According to SevenNet-0+D3(BJ) (machine-learned potential), Mg2As2O7 (space group P-1) has a Voigt–Reuss–Hill shear modulus of 43.79 GPa, a Young's modulus E in the Hill approximation of 113.6 GPa, a Γ-point frequency of the computational cell's topmost phonon branch of 982.0 cm⁻¹, a Poisson's ratio (Hill) of 0.297, an aggregate compressional wave velocity VP of 6.245 km/s and a speed of sound (shear waves, polycrystal) of 3.357 km/s.
At the B3LYP level, Sr₄Hf₃O₁₀ (space group I4/mmm, No. 139) shows a calculated direct band gap of 5.878 eV.
According to sX-LDA, Be₂C (space group Fm-3m, No. 225) has a calculated direct band gap of 4.872 eV.
At the r²SCAN+rVV10 level, Ge₄SeTe₃ (space group Pmc2₁, No. 26) shows a hole eff. mass (directional harmonic avg.) of 0.125 m_e.
According to DFT-PBEsol, HgAl₄As₄S (space group R3m, No. 160) has a ΔEf of -0.42 eV/atom.
At the DFT (LDA) level, Hf₂TiSe₆ (space group C2/m, No. 12) shows a calculated VBM–CBM gap of 0.00 eV.
According to GLLB-SC, Si₂C₃ (space group C2/m, No. 12) has a hole eff. mass (directional harmonic avg.) of 0.415 m_e.
At the DFT-PBEsol level, NpPt2Ge2 (space group I4/mmm) (remark: not the ground state) shows a volume per atom of 17.8 A^3/atom.
According to SevenNet-l3i5 (machine-learned potential), Hf₃C₂Sb (space group P6₃/mmc, No. 194) has a volume per atom of 16.0 A^3/atom.
According to PET-OMAD-S (machine-learned potential), CdGa4P4Se (space group R3m) has a Voigt–Reuss–Hill shear modulus of 38.35 GPa, a Young's modulus E in the Hill approximation of 97.69 GPa, an elastic stiffness constant C11 of 127.9 GPa, an elastic stiffness constant C12 of 45.61 GPa, an elastic stiffness constant C13 of 37.67 GPa and an elastic stiffness constant C33 of 150.4 GPa.
At the DFT (r2SCAN) level, CaCuGa₆ (space group P4/mmm, No. 123) (at 5 GPa) shows a unit cell dimension a of 4.234 Å, a c lattice constant of 7.680 Å, a ρ of 6.295 g/cm^3, a nearest-neighbor distance averaged over all atoms of 2.544 Å and a mean Cu-site bond distance (CN = 8) of 2.482 Å.
At the SOGGA level, Sn3Bi2Se6 (space group P-31m) (remark: doubtful: it includes the strain energy of another functional's geometry) shows a ΔEf of -0.34 eV/atom.
At the sX-LDA level, Au₂Al₃ (space group P-3m1, No. 164) shows a calculated VBM–CBM gap of 0.00 eV.
At the hybrid DFT (HSE06) level, Ca5Bi2O2 (space group P4/mmm) (+3.6% biaxial strain in the (001) plane, other dimensions held) shows a nearest-neighbor distance averaged over all atoms of 2.621 Å, a shortest Ca nearest-neighbour distance of 2.258 Å and a longest Ca–X distance (X = first-shell neighbor) of 2.509 Å.
At the rev-vdW-DF2 level, InSeBr (space group P21/m) shows a hole eff. mass (directional harmonic avg.) of 1.089 m_e, a Voigt–Reuss–Hill shear modulus of 8.89 GPa, a Young's modulus E in the Hill approximation of 23.60 GPa, an energy difference ΔE with respect to the P63mc phase of 6.03 meV per atom and a Poisson's ratio (Hill) of 0.328.
At the DFT (r2SCAN) level, Ba2GeSe4 (space group P21/m) (+2% biaxial strain in the (100) plane) shows a longest Ge–X distance (X = first-shell neighbor) of 2.368 Å and an ε⊥ (normal to the (100) plane) of -2.338 %.
According to MS1, Ga₅BP₄Sb₂ (space group P3m1, No. 156) has a DOS within ~0.4 eV of EF of 0.111 states/eV per atom.
According to DFT (LDA), Sc4AsS4 (space group I4/m) has a DOS within ~0.2 eV of EF of 0.296 states/eV per atom.
According to MACE-MPA-0 (machine-learned potential), Sc₅IrIn₄ (space group P4/mmm, No. 123) (+1% biaxial strain in the (001) plane) has a volume per atom of 21.6 A^3/atom.
According to PET-MAD-S 1.6 (machine-learned potential), Nb₃Ru₄Al (space group R-3m, No. 166) (on the lattice of Nb3Ru4In) has an elastic stiffness constant C44 of 67.40 GPa, a Poisson's ratio (Hill) of 0.326, an aggregate compressional wave velocity VP of 5.342 km/s, a speed of sound (shear waves, polycrystal) of 2.712 km/s and an elastic-constant Debye temperature TD of 358.0 K.
According to DFT-PBEsol, Nb₄Co₃Ni₃Cu₂ (space group Pm, No. 6) (on the lattice of Nb4Co3Ni3Al2) has a DOS within ~0.4 eV of EF of 1.254 states/eV per atom.
According to rev-vdW-DF2, Ti₃NbC₂N₂ (space group R3m, No. 160) has a DOS within ~0.2 eV of EF of 0.380 states/eV per atom.
At the PET-MAD-S 1.6 (machine-learned potential) level, Cs₂TiF₂Cl₄ (space group C2/m, No. 12) shows a volume per atom of 28.7 A^3/atom.
According to mBEEF, C₁₆H₁₁ClO (space group P1, No. 1) (remark: doubtful: it includes the strain energy of another functional's geometry) has a ΔEf of -0.12 eV/atom.